[HSE06 ΔSCF on r2SCAN+rVV10 geometries] (101) surface of α-cristobalite SiO2 with a single-silanol density of 4.9 nm⁻², surface O atom (bonded to Si, and to Fe of the adsorbate; 0.3 Å below the adsorbate-free surface's top heavy atom) beside the adsorbed product of the step O-Fe(C5H5)* + HCOOH → O-Fe(O2CH)* + CpH (earlier: FeCp2 binds at O-H and loses Cp as CpH), 0.61 nm⁻² coverage (remark: its lab check passed, but had no case like this; the product may have lower forms; less sure, as electrons probably drifted into a level that the hole pulls down): O 1s core-level binding energy (CLBE, from the surface's pre-adsorption vacuum level, aligned to one measured peak) = 536.40 eV, EB(O 1s) − EB(substrate O 1s) = -1.55 eV
[r2SCAN ΔSCF on r2SCAN+rVV10 geometries] hydroxylated wurtzite ZnO(10-10) (OH_t 3.0 nm⁻², OH_br 3.0 nm⁻², H2O 3.0 nm⁻²), surface O atom (bonded to H and Zn, and to Zr of the adsorbate; donating an H bond to O; level with the adsorbate-free surface's top heavy atom; one of 2 alike) beside the adsorbed product of the step O-H* + ZrCl4 → O-ZrCl3* + HCl, 0.75 nm⁻² coverage (remark: its lab check passed, but had no case like this; the product may have lower forms): O 1s core-level binding energy (CLBE, from the surface's pre-adsorption vacuum level, aligned to one measured peak) = 535.93 eV, EB(O 1s) − EB(substrate O 1s) = 0.98 eV, initial-state O 1s chemical shift referenced to the substrate signal = 0.07 eV, O 1s final-state shift vs. the substrate line = 0.91 eV
[PBEsol ΔSCF on r2SCAN+rVV10 geometries] hexagonal La2O3(0001) hydroxylated to 10.0 OH groups/nm², surface O atom (bonded to 3 La, and to Si of the adsorbate; 0.2 Å below the adsorbate-free surface's top heavy atom) beside the adsorbed product of the step O-H* + Si2Cl6 → O-Si(SiCl3)Cl2* + HCl (SiCl3 = trichlorosilyl), 0.83 nm⁻² coverage (remark: its lab check passed, but had no case like this; one of several forms of this termination; the surface is metastable, as it has a lower form; the product may have lower forms; a little less sure, as it converged slowly): O 1s core-level binding energy (CLBE, from the surface's pre-adsorption vacuum level, aligned to one measured peak) = 534.06 eV
[r2SCAN ΔSCF on r2SCAN+rVV10 geometries] ZrO2(-111) (monoclinic, clean surface), O atom (bonded to 2 O, and to Zr of the surface) of intact adsorbed O3, 0.75 nm⁻² coverage (remark: its lab check passed, but had no case like this; less sure, as electrons probably drifted into a level that the hole pulls down): O 1s core-level binding energy (CLBE, from the surface's pre-adsorption vacuum level, aligned to one measured peak) = 540.08 eV, EB(O 1s) − EB(substrate O 1s) = 4.93 eV, O 1s final-state shift vs. the substrate line = 0.50 eV
[r2SCAN ΔSCF on r2SCAN+rVV10 geometries] hydroxylated rutile SnO2(110) with 4.7 terminal and 4.7 bridging OH per nm², surface O atom (bonded to 2 Sn, and to In of the adsorbate; 0.7 Å below the adsorbate-free surface's top heavy atom; one of 2 alike) beside the adsorbed product of the step O-H* + O-InMe2* → (O)2InMe* + CH4 (earlier: InMe3 binds at O-H and loses Me as CH4), 0.78 nm⁻² coverage (remark: its lab check passed, but had no case like this; the product may have lower forms): O 1s core-level binding energy (CLBE, from the surface's pre-adsorption vacuum level, aligned to one measured peak) = 535.43 eV, EB(O 1s) − EB(substrate O 1s) = -0.57 eV, initial-state O 1s chemical shift referenced to the substrate signal = -0.57 eV, O 1s final-state shift vs. the substrate line = 0.00 eV
[r2SCAN ΔSCF on r2SCAN+rVV10 geometries] hydroxylated (001) surface of anatase TiO2 with 4.7 terminal OH groups per nm², surface O atom (bonded to H and 2 Ti; 1.2 Å below the adsorbate-free surface's top heavy atom) beside intact adsorbed Hf(OMe)4, 0.78 nm⁻² coverage (remark: its lab check passed, but had no case like this; the real surface's full reconstruction is left out): O 1s core-level binding energy (CLBE, from the surface's pre-adsorption vacuum level, aligned to one measured peak) = 536.84 eV, EB(O 1s) − EB(substrate O 1s) = 1.19 eV, initial-state O 1s chemical shift referenced to the substrate signal = 0.02 eV, O 1s final-state shift vs. the substrate line = 1.17 eV
[PBEsol ΔSCF on r2SCAN+rVV10 geometries] OH-terminated amorphous Al2O3 (7.2 OH nm⁻²), surface O atom (bonded to H and 2 Al, and to Hf of the adsorbate; donating an H bond to O; 1.3 Å below the adsorbate-free surface's top heavy atom) beside intact adsorbed Hf(OiPr)4, 0.45 nm⁻² coverage (remark: its lab check passed, but had no case like this; one small patch, and a learned potential made the glass; the surface is metastable, as it has a lower form): O 1s core-level binding energy (CLBE, from the surface's pre-adsorption vacuum level, aligned to one measured peak) = 537.10 eV, EB(O 1s) − EB(substrate O 1s) = 1.05 eV
[r2SCAN ΔSCF on r2SCAN+rVV10 geometries] pristine rhodium (111) substrate, O atom (in C4CrO4; bonded to C, and to Rh of the surface; one of 2 alike) of reacted Cr(CO)6 (split into C4CrO4 (on Rh) and 2 × CO (on Rh)), 1.01 nm⁻² coverage (remark: its lab check passed, but had no case like this; other products may be lower): O 1s binding energy (referenced to the Fermi level, calibrated to one measured line) = 531.00 eV